RhIn3 (P42/mnm); DFT (r2SCAN); shear modulus: 49 GPa; Young's modulus (Y): 124 GPa
Sc2V3C4 (I4/m); DFT (r2SCAN); shear modulus: 144 GPa; Young's modulus (Y): 346 GPa
TaWCN (Pmm2); DFT (r2SCAN); shear modulus: 277 GPa; Young's modulus (Y): 669 GPa
Sm2BeGa2O7 (P-421m); DFT (r2SCAN); shear modulus: 59 GPa; Young's modulus (Y): 154 GPa
CdZn3SeS3 (Cm); DFT (r2SCAN); shear modulus: 28 GPa; Young's modulus (Y): 75 GPa
InGeAsO6 (P-31c); r2SCAN+rVV10; shear modulus: 102 GPa; Young's modulus (Y): 262 GPa
Ba2MnO3 (C2/c); r2SCAN+U; shear modulus: 36 GPa; Young's modulus (Y): 93 GPa
CdZn15 (P-6m2); r2SCAN+rVV10; shear modulus: 39 GPa; Young's modulus (Y): 100 GPa